Simulation summary

a slab model of the tetragonal HfO2 (101) surface (P42/nmc, free-standing, 6 cation layers) (indexed on a 3.6 × 3.6 × 5.2 Å cell, with 2 H2O taken up on each face, doped with 2 N for O and 1 O vacancy per 45 Å² cell, dopants in the middle layers) was studied in r²SCAN+rVV10 (remark: not checked against measurements), where its mean cation-only coordination number of N equals 4, its average nearest-neighbor bond length of N equals 2.120 Å, its mean net atomic charge of N from Bader analysis equals -1.69 e, its shortest distance from O vacancy to N equals 3.37 Å, its shortest N–N distance equals 3.58 Å and its average change in the vectors between bonded atoms far from any dopant equals 0.14 Å.